Calculated properties

AgBa₃O [C2/m] was studied in r2SCAN+rVV10, where its unscreened Drude plasma energy equals 1.89 eV, its lowest principal unscreened plasma frequency equals 1.61 eV, its lowest plasmon energy ħω_pl equals 3.46 eV, its width Δ(ħω) of the transparency band above the plasmon equals 0.00 eV, its Q_LSP (−ε′/ε″) at 633 nm equals 0.49 and its total solar absorptance of an opaque surface equals 53 %. NiMgY₂ [P4/mmm] was studied in DFT (r2SCAN), where its unscreened Drude plasma energy equals 4.13 eV, its lowest principal unscreened plasma frequency equals 3.42 eV, its lowest plasmon energy ħω_pl equals 12.02 eV, its Q_LSP (−ε′/ε″) at 633 nm equals 0.12, its total solar absorptance of an opaque surface equals 41 % and its visible transmittance T_vis at a film thickness of 10 nm equals 30 %.